Simulation summary

## Ba3MgNp2O9 [P-3m1]
DFT-r2SCAN results
shortest Np–O bond length: 2.08 angstrom
shortest Mg–O bond length: 2.13 angstrom
shortest Ba–O bond length: 2.93 angstrom

## C11H12N4O8Zn2 [P-1]
r²SCAN+rVV10 results
volume: 9.3 Å^3/atom

## NaNi(SO4)F·2H2O [P21/m]
r²SCAN+U results
band-gap shift per unit pressure: 59.7 meV/GPa
calculated band gap volume deformation potential: -2.86 eV
calculated direct-gap volume deformation potential aV: -2.72 eV
d(log moment)/d(log volume): 0.00
bulk modulus: 48.0 GPa

## SrIrSiO6 [P312]
DFT-r2SCAN results
calculated minimum vertical gap between the valence and conduction bands: 0.48 eV
calculated band gap with SOC: 0.43 eV